First-principles data

Formula, Method, Remark, Result
R-3m TlBiTe2(0001) on F-43m GaAs(111)B, r2SCAN+rVV10, -, work per unit area to separate the interface into two free surfaces 0.501 J m-2; shortest interfacial contact distance 2.70 Å; interface dipole barrier -1.11 eV
"I41/amd Sn(100) on R-3m Sb2Te3(0001), fit 2", r2SCAN+rVV10, this method failed a lab check: work of separation, work per unit area to separate the interface into two free surfaces 0.449 J m-2
Ta(110) on LaScO3(001) (orthorhombic perovskite structure), r2SCAN+rVV10, this method failed a lab check: a work of adhesion's change between two substrates, "reversible work per unit area to separate the interface into two free surfaces 2.31 J m-2; effective work of adhesion min(W_sep, 2γ_metal) 2.31 J m-2; wetting angle 101 deg"
Sb2S3 (100) grown on FeS2 (100), r2SCAN+rVV10, -, work per unit area to separate the interface into two free surfaces 0.419 J m-2; shortest interfacial contact distance 2.40 Å; interface dipole barrier -0.192 eV
WN (10-10) grown on K3OI (100), r2SCAN+rVV10, this method failed a lab check: work of separation, work per unit area to separate the interface into two free surfaces 0.687 J m-2
MgO (100) grown on BaSe3 (100), r2SCAN+rVV10, -, work per unit area to separate the interface into two free surfaces 0.302 J m-2; shortest interfacial contact distance 2.81 Å; interface dipole barrier -0.479 eV
P63/mmc MoS2(0001) on P212121 BaGeO3(001), r2SCAN+rVV10, -, work per unit area to separate the interface into two free surfaces 0.342 J m-2; shortest interfacial contact distance 3.01 Å; interface dipole barrier 0.460 eV
AlInAs2 (001) [zincblende (100)] grown on CuScO2 (11-20), r2SCAN+rVV10, -, work per unit area to separate the interface into two free surfaces 1.05 J m-2; shortest interfacial contact distance 2.20 Å; interface dipole barrier 1.29 eV